Simulation summary

Q: What does HSE give for orthorhombic C<sub>2</sub>N<sub>2</sub> (dicyanogen) (space group Pbca)?
A: The computed minimum direct band gap is 6.23 eV.

Q: What does r²SCAN give for tetragonal Nb<sub>5</sub>Si<sub>2</sub>As (space group I4/mcm)?
A: The bulk elastic modulus is 201 GPa.